Q: What does r2SCAN give for Ga at the Σ5 (001) twist GB in bcc Mo (energetically preferred site, 0.99 nm² of boundary area per solute atom)?
A: The shortest Ga-Mo distance from the solute is 2.57 Å, the Bader partial charge of the Ga impurity atom is -0.36 e and the site volume of the Ga solute from Voronoi tessellation is 15.7 Å^3.